First-principles data

| Compound | Space group | Theory | Bulk modulus [GPa] |
|---|---|---|---|
| ordered In0.3Ga0.2Al0.5Sb0.8As0.2 | P1 | r2SCAN meta-GGA | 55 |
| CuTcO4 | Cmcm | r2SCAN+U | 37 |